Simulation summary

- CaAl2Si2-type Mg<sub>2</sub>BaAs<sub>2</sub>: r2SCAN elastic shear modulus 37 GPa, modulus of elasticity in tension 88 GPa
- BeZnGeSiN<sub>4</sub> [I-4]: r2SCAN formation energy -0.83 eV atom⁻¹
- LiAgSe [P4/mmm]: r2SCAN+D4 mass per unit volume 5.51 g/cc
- CaPb5 [P-3m1], (20-21) surface: r2SCAN surface energy per unit area 0.38 J/m2
- thorium tungsten beryllium boride (ThWBeB<sub>3</sub>) [Pbam]: HSE06 net magnetic moment μ 0.00 μB/atom
- gallium bismuth antimonide (Ga<sub>2</sub>BiSb<sub>2</sub>) [Cmc2<sub>1</sub>]: r2SCAN net magnetic moment μ 0.00 μB/atom
- K4Ag2InAlAs4 [C2/m]: r2SCAN+rVV10 mass per unit volume 4.39 g/cc, cohesive energy E<sub>c</sub> 2.91 eV atom⁻¹
- molybdenum trioxide [Ama2]: r2SCAN+U calculated energy gap 2.60 eV [experiment: MoO3 (Pnma): band gap = 2.9 eV (crystalline)]